Computed values

When Mg₂Ge₂P₃As (C2) is calculated with PBEsol, the ΔHf is -0.28 eV per atom.

When Cu2SnS2Te (Imm2) is calculated with r²SCAN, the ΔHf is -0.33 eV per atom.

We ran r²SCAN+rVV10 on Nb₃S₂Te₄ (P3m1) and found that its ΔHf is -0.71 eV per atom.

When BaHfAs₂ (P6₃/mmc) is calculated with SCAN (remark: doubtful: it includes the strain energy of another functional's geometry), the ΔHf is -1.18 eV per atom.

We ran r²SCAN on Y3Co4As4 (Immm) and found that its ΔHf is -0.84 eV per atom.

When K₂CuAgHf₂O₆ (Amm2) is calculated with SevenNet-0 (machine-learned potential), the ΔHf is -2.15 eV per atom.

When Nb₃SnS₅Se₃ (P3m1) is calculated with LDA (remark: doubtful: it includes the strain energy of another functional's geometry), the ΔHf is -0.86 eV per atom.

When Sb₂Se (C2/m) is calculated with r²SCAN (remark: doubtful: it includes the strain energy of another functional's geometry), the ΔHf is 0.00 eV per atom.

When InB₅N₄P₂ (P6̄m2) is calculated with rVV10, the ΔHf is 0.61 eV per atom.

When InGaSe₃ (R3m) is calculated with SevenNet-l3i5 (machine-learned potential) (remark: doubtful: it includes the strain energy of another functional's geometry), the ΔHf is -0.42 eV per atom.

When Sc₄CoCu₃ (P4/mmm) is calculated with vdW-DF-cx, the ΔHf is -0.30 eV per atom.

When LuScH₄F₂ (I4/mmm) is calculated with SevenNet-l3i5 (machine-learned potential), the ΔHf is -1.51 eV per atom.

When Cr2S2ClI (Pmm2) is calculated with rev-vdW-DF2, the ΔHf is -0.87 eV per atom.

We ran LDA on Ge2BiSb3Te8 (Pm) (remark: doubtful: it includes the strain energy of another functional's geometry) and found that its ΔHf is -0.09 eV per atom.

We ran LDA on BaSnZr₂O₆ (Amm2) (remark: doubtful: it includes the strain energy of another functional's geometry) and found that its ΔHf is -3.21 eV per atom.

When Hf₃TiRu₂ (Amm2) is calculated with PET-OMat-S (machine-learned potential), the ΔHf is -0.46 eV per atom.

When LaYTa₂O₈ (C2) is calculated with MACE-MPA-0 (machine-learned potential), the ΔHf is -3.42 eV per atom.

We ran r²SCAN on Pd₃Ga₇ (Im3̄m) and found that its ΔHf is -0.41 eV per atom.

We ran rVV10 on CS₂ (Pa3̄) and found that its ΔHf is 1.45 eV per atom.

When Ga₆AlP₆Sb (R3m) is calculated with PET-OMat-S (machine-learned potential), the ΔHf is -0.37 eV per atom.

We ran r²SCAN on CdSbTe₂Cl (C2/m) and found that its ΔHf is -0.51 eV per atom.

We ran r²SCAN on Fr3CuAg2Bi2 (C2/m) (C2/m order with 33% unlike pairs) (remark: doubtful: it includes the strain energy of another functional's geometry) and found that its ΔHf is -0.24 eV per atom.

When Hf₂S₃ (C2/m) is calculated with r²SCAN, the ΔHf is -1.78 eV per atom.

We ran rev-vdW-DF2 on Ti3MoSe8 (P-3m1) and found that its ΔHf is -0.97 eV per atom.